DFT results

DFT-r2SCAN gives Cu3Cr8GeS16 [R3m] a PDOS(EF) of copper 3d orbitals per eV per atom of Cu of 0.55, a PDOS(EF) of chromium 3d orbitals per eV per atom of Cr of 0.21, a PDOS(EF) of germanium 4s orbitals per eV per atom of Ge of 0.021, a PDOS(EF) of germanium 4p orbitals per eV per atom of Ge of 0.013 and a PDOS(EF) of sulfur 3p orbitals per eV per atom of S of 0.27.
DFT-r2SCAN gives Pd12PtSb3 (palladium platinum antimonide) [P4/mmm] a PDOS(EF) of palladium 4d orbitals per eV per atom of Pd of 0.24, a PDOS(EF) of platinum 5d orbitals per eV per atom of Pt of 0.75, a PDOS(EF) of antimony 5s orbitals per eV per atom of Sb of 0.031 and a PDOS(EF) of antimony 5p orbitals per eV per atom of Sb of 0.20.
DFT-r2SCAN predicts that GdCuZn2 [Cmcm] has a PDOS(EF) of gadolinium 5d orbitals per eV per atom of Gd of 0.97, a PDOS(EF) of gadolinium 4f orbitals per eV per atom of Gd of 0.046, a PDOS(EF) of copper 3d orbitals per eV per atom of Cu of 0.070 and a PDOS(EF) of zinc 3d orbitals per eV per atom of Zn of 0.010.
DFT-r2SCAN predicts that RhIr2Te6 (rhodium iridium telluride) [C2/m] has a PDOS(EF) of rhodium 4d orbitals per eV per atom of Rh of 0.39, a PDOS(EF) of iridium 5d orbitals per eV per atom of Ir of 0.17, a PDOS(EF) of tellurium 5s orbitals per eV per atom of Te of 0.025 and a PDOS(EF) of tellurium 5p orbitals per eV per atom of Te of 0.16.
DFT-r2SCAN gives La2Pt4GaGe3 (lanthanum platinum gallium germanide) [P-4m2] a PDOS(EF) of lanthanum 5d orbitals per eV per atom of La of 0.71, a PDOS(EF) of lanthanum 4f orbitals per eV per atom of La of 0.081, a PDOS(EF) of platinum 5d orbitals per eV per atom of Pt of 0.32, a PDOS(EF) of gallium 4s orbitals per eV per atom of Ga of 0.033, a PDOS(EF) of gallium 4p orbitals per eV per atom of Ga of 0.46 and a PDOS(EF) of germanium 4s orbitals per eV per atom of Ge of 0.028.
DFT-r2SCAN gives CaPd8Ga4 [I4/mmm] a PDOS(EF) of calcium 3d orbitals per eV per atom of Ca of 0.16, a PDOS(EF) of palladium 4d orbitals per eV per atom of Pd of 0.22, a PDOS(EF) of gallium 4s orbitals per eV per atom of Ga of 0.045 and a PDOS(EF) of gallium 4p orbitals per eV per atom of Ga of 0.34.
DFT-r2SCAN gives ZrNb2N (zirconium niobium nitride) [P4/nmm] a PDOS(EF) of zirconium 4d orbitals per eV per atom of Zr of 0.37, a PDOS(EF) of niobium 4d orbitals per eV per atom of Nb of 0.69 and a PDOS(EF) of nitrogen 2p orbitals per eV per atom of N of 0.074.
DFT-r2SCAN gives Y2AsO [Pmmn] a PDOS(EF) of yttrium 4d orbitals per eV per atom of Y of 0.58, a PDOS(EF) of arsenic 4s orbitals per eV per atom of As of 0.006, a PDOS(EF) of arsenic 4p orbitals per eV per atom of As of 0.054 and a PDOS(EF) of oxygen 2p orbitals per eV per atom of O of 0.016.
DFT-r2SCAN predicts that Mg4PdIn2 [Cmmm] has a PDOS(EF) of palladium 4d orbitals per eV per atom of Pd of 0.14, a PDOS(EF) of indium 5s orbitals per eV per atom of In of 0.11 and a PDOS(EF) of indium 5p orbitals per eV per atom of In of 0.46.
DFT-r2SCAN predicts that ScRh5Al4 [P4/mmm] has a PDOS(EF) of scandium 3d orbitals per eV per atom of Sc of 0.37, a PDOS(EF) of rhodium 4d orbitals per eV per atom of Rh of 0.30 and a PDOS(EF) of aluminum 3p orbitals per eV per atom of Al of 0.15.
DFT-r2SCAN gives Ti8MoGa2 intermetallic [Immm] a PDOS(EF) of titanium 3d orbitals per eV per atom of Ti of 0.90, a PDOS(EF) of molybdenum 4d orbitals per eV per atom of Mo of 0.23, a PDOS(EF) of gallium 4s orbitals per eV per atom of Ga of 0.013 and a PDOS(EF) of gallium 4p orbitals per eV per atom of Ga of 0.16.
DFT-r2SCAN predicts that CaCoZn11 intermetallic [C2/m] has a PDOS(EF) of calcium 3d orbitals per eV per atom of Ca of 0.63, a PDOS(EF) of cobalt 3d orbitals per eV per atom of Co of 1.06 and a PDOS(EF) of zinc 3d orbitals per eV per atom of Zn of 0.008.
DFT-r2SCAN gives Y2ZnSe (yttrium zinc selenide) [R-3m] a PDOS(EF) of yttrium 4d orbitals per eV per atom of Y of 0.78, a PDOS(EF) of zinc 3d orbitals per eV per atom of Zn of 0.013 and a PDOS(EF) of selenium 4p orbitals per eV per atom of Se of 0.088.
DFT-r2SCAN predicts that CoNiZn2 [I4/mmm] has a PDOS(EF) of cobalt 3d orbitals per eV per atom of Co of 0.52, a PDOS(EF) of nickel 3d orbitals per eV per atom of Ni of 0.52 and a PDOS(EF) of zinc 3d orbitals per eV per atom of Zn of 0.008.
DFT-r2SCAN predicts that PdCu2Ga8 [C2/m] has a PDOS(EF) of palladium 4d orbitals per eV per atom of Pd of 0.20, a PDOS(EF) of copper 3d orbitals per eV per atom of Cu of 0.11, a PDOS(EF) of gallium 4s orbitals per eV per atom of Ga of 0.11 and a PDOS(EF) of gallium 4p orbitals per eV per atom of Ga of 0.26.
DFT-r2SCAN gives α-TiAu a PDOS(EF) of titanium 3d orbitals per eV per atom of Ti of 0.66 and a PDOS(EF) of gold 5d orbitals per eV per atom of Au of 0.050.
DFT-r2SCAN gives CaAg2Sn2 intermetallic [I4/mmm] a PDOS(EF) of calcium 3d orbitals per eV per atom of Ca of 0.27, a PDOS(EF) of silver 4d orbitals per eV per atom of Ag of 0.077, a PDOS(EF) of tin 5s orbitals per eV per atom of Sn of 0.041 and a PDOS(EF) of tin 5p orbitals per eV per atom of Sn of 0.52.
DFT-r2SCAN predicts that TaRh5Zn4 intermetallic [P4/mmm] has a PDOS(EF) of tantalum 5d orbitals per eV per atom of Ta of 0.57, a PDOS(EF) of rhodium 4d orbitals per eV per atom of Rh of 0.48 and a PDOS(EF) of zinc 3d orbitals per eV per atom of Zn of 0.014.
r2SCAN+U gives PbFe(BO3)2 [R-3] a PDOS(EF) of lead 6s orbitals per eV per atom of Pb of 0.18, a PDOS(EF) of lead 6p orbitals per eV per atom of Pb of 0.001, a PDOS(EF) of iron 3d orbitals per eV per atom of Fe of 0.014, a PDOS(EF) of boron 2p orbitals per eV per atom of B of 0.004 and a PDOS(EF) of oxygen 2p orbitals per eV per atom of O of 0.059.
DFT-r2SCAN predicts that TaPt6Cu intermetallic [P4/mmm] has a PDOS(EF) of tantalum 5d orbitals per eV per atom of Ta of 0.36, a PDOS(EF) of platinum 5d orbitals per eV per atom of Pt of 0.82 and a PDOS(EF) of copper 3d orbitals per eV per atom of Cu of 0.44.
DFT-r2SCAN gives La2PtCu2 [C2/m] a PDOS(EF) of lanthanum 5d orbitals per eV per atom of La of 0.88, a PDOS(EF) of lanthanum 4f orbitals per eV per atom of La of 0.082, a PDOS(EF) of platinum 5d orbitals per eV per atom of Pt of 0.13 and a PDOS(EF) of copper 3d orbitals per eV per atom of Cu of 0.070.
DFT-r2SCAN gives Mn3Pd2Au4 intermetallic [P-1] a PDOS(EF) of manganese 3d orbitals per eV per atom of Mn of 0.24, a PDOS(EF) of palladium 4d orbitals per eV per atom of Pd of 0.17 and a PDOS(EF) of gold 5d orbitals per eV per atom of Au of 0.058.
DFT-r2SCAN gives W2RhIr5 [Amm2] a PDOS(EF) of tungsten 5d orbitals per eV per atom of W of 0.50, a PDOS(EF) of rhodium 4d orbitals per eV per atom of Rh of 0.62 and a PDOS(EF) of iridium 5d orbitals per eV per atom of Ir of 0.49.
DFT-r2SCAN predicts that Eu2ZnSi2O7 [P-421m] has a PDOS(EF) of europium 5d orbitals per eV per atom of Eu of 0.001, a PDOS(EF) of europium 4f orbitals per eV per atom of Eu of 0.30, a PDOS(EF) of zinc 3d orbitals per eV per atom of Zn of 0.00, a PDOS(EF) of silicon 3p orbitals per eV per atom of Si of 0.00 and a PDOS(EF) of oxygen 2p orbitals per eV per atom of O of 0.001.
DFT-r2SCAN gives Hf6RuIn2 intermetallic [P-62m] a PDOS(EF) of hafnium 5d orbitals per eV per atom of Hf of 1.15, a PDOS(EF) of ruthenium 4d orbitals per eV per atom of Ru of 0.45, a PDOS(EF) of indium 5s orbitals per eV per atom of In of 0.021 and a PDOS(EF) of indium 5p orbitals per eV per atom of In of 0.26.
DFT-r2SCAN gives Li2AuSb [F-43m] a PDOS(EF) of gold 5d orbitals per eV per atom of Au of 0.017, a PDOS(EF) of antimony 5s orbitals per eV per atom of Sb of 0.026 and a PDOS(EF) of antimony 5p orbitals per eV per atom of Sb of 0.076.
DFT-r2SCAN predicts that Au8GaAl2 intermetallic [C2/m] has a PDOS(EF) of gold 5d orbitals per eV per atom of Au of 0.063, a PDOS(EF) of gallium 4s orbitals per eV per atom of Ga of 0.069, a PDOS(EF) of gallium 4p orbitals per eV per atom of Ga of 0.30 and a PDOS(EF) of aluminum 3p orbitals per eV per atom of Al of 0.29.
DFT-r2SCAN predicts that ScFe8Al3 intermetallic [P3m1] has a PDOS(EF) of scandium 3d orbitals per eV per atom of Sc of 0.85, a PDOS(EF) of iron 3d orbitals per eV per atom of Fe of 0.71 and a PDOS(EF) of aluminum 3p orbitals per eV per atom of Al of 0.28.
DFT-r2SCAN gives Ba3MgGa3 intermetallic [P63/mmc] a PDOS(EF) of barium 5d orbitals per eV per atom of Ba of 0.49, a PDOS(EF) of gallium 4s orbitals per eV per atom of Ga of 0.013 and a PDOS(EF) of gallium 4p orbitals per eV per atom of Ga of 0.43.
r2SCAN+rVV10 gives Rb4NaNp3S8 [R-3m] a PDOS(EF) of neptunium 6d orbitals per eV per atom of Np of 0.051, a PDOS(EF) of neptunium 5f orbitals per eV per atom of Np of 1.15 and a PDOS(EF) of sulfur 3p orbitals per eV per atom of S of 0.045.
DFT-r2SCAN predicts that Dy2Al3Si2 (dysprosium aluminum silicide) [C2/m] has a PDOS(EF) of dysprosium 5d orbitals per eV per atom of Dy of 0.44, a PDOS(EF) of aluminum 3p orbitals per eV per atom of Al of 0.16 and a PDOS(EF) of silicon 3p orbitals per eV per atom of Si of 0.15.
r2SCAN+U predicts that BiNiTeO6 [P-31c] has a PDOS(EF) of bismuth 6s orbitals per eV per atom of Bi of 0.034, a PDOS(EF) of bismuth 6p orbitals per eV per atom of Bi of 0.029, a PDOS(EF) of nickel 3d orbitals per eV per atom of Ni of 0.52, a PDOS(EF) of tellurium 5s orbitals per eV per atom of Te of 0.002, a PDOS(EF) of tellurium 5p orbitals per eV per atom of Te of 0.008 and a PDOS(EF) of oxygen 2p orbitals per eV per atom of O of 0.21.